Computed values

| compound | symmetry | theory | ΔE_H2O* (r2SCAN) [eV] | ΔE_NH3* (r2SCAN) [eV] | r²SCAN relative adsorption energy ΔΔE_ads(H2O − NH3) [eV] |
|---|---|---|---|---|---|
| intermetallic Co4Ni5(301) surface | No. 139 | DFT (r2SCAN) | -0.46 | -0.83 | 0.372 |